Computed values

HSE06-D3(BJ)//r2SCAN+rVV10 gives the reaction Y* + F* + Si(CH3)3(OCH3)(g) → Y(OCH3)* + SiF(CH3)3(g) at a top Y atom (originally bonded to 3 O and 3 F) on fluorinated bixbyite Y2O3(111), with 3.1 F per nm² (1.94 nm² cell) (remark: not checked against measurements) a ligand-uptake reaction energy of -0.04 eV.